First-principles data

1. gaseous RhF5, name: rhodium pentafluoride: ωB97X-D3(BJ) zero-point energy 0.316 eV, lowest harmonic wavenumber 162 cm-1, highest harmonic wavenumber 743 cm-1
2. gaseous ZnEtPh, name: ethyl(phenyl)zinc: ωB97X-D3(BJ) zero-point energy 4.244 eV
3. gaseous Sn(SH)3⁻, singlet, anion of: tris(sulfanyl)tin: ωB97X-D3(BJ) zero-point energy 0.731 eV, lowest harmonic wavenumber 94 cm-1, highest harmonic wavenumber 2752 cm-1
4. gaseous WO(NMe2)2⁻, doublet, anion of: bis(dimethylamido)oxotungsten: ωB97X-D3(BJ) zero-point energy 4.479 eV
5. gaseous TiI4⁻, doublet, anion of: titanium tetraiodide: ωB97X-D3(BJ) zero-point energy 0.079 eV, lowest harmonic wavenumber 27 cm-1, highest harmonic wavenumber 313 cm-1
6. gaseous HfCl2(NH2), name: amidodichlorohafnium: ωB97X-D3(BJ) zero-point energy 0.724 eV, lowest harmonic wavenumber 55 cm-1, highest harmonic wavenumber 3647 cm-1
7. gaseous Ir(C5Me5)(CO)2⁺, doublet, cation of: dicarbonyl(pentamethylcyclopentadienyl)iridium: ωB97X-D3(BJ) zero-point energy 6.572 eV
8. gaseous TaCl5(py), name: pentachloro(pyridine)tantalum: ωB97X-D3(BJ) zero-point energy 2.699 eV
9. gaseous WO(NH2)⁺, triplet, cation of: amidooxotungsten: ωB97X-D3(BJ) (remark: a ground state's spin is unsure) zero-point energy 0.769 eV, lowest harmonic wavenumber 244 cm-1, highest harmonic wavenumber 3590 cm-1
10. gaseous CHBrI2⁺, doublet, rearranged, cation of: bromodiiodomethane: ωB97X-D3(BJ) zero-point energy 0.481 eV, lowest harmonic wavenumber 120 cm-1, highest harmonic wavenumber 3215 cm-1
11. gaseous MoS2⁺, doublet, cation of: molybdenum disulfide: ωB97X-D3(BJ) zero-point energy 0.091 eV
12. gaseous SnCl3(NEtMe), name: trichloro(ethylmethylamido)tin: ωB97X-D3(BJ) zero-point energy 3.135 eV